Task: estimate the DFT-LDA result for trigonal Pb$_{4}$Hg$_{2}$Se$_{5}$Te (space group P$\bar{3}$m1, #164).
Answer: ΔH$_{f}$ -0.38 eV/atom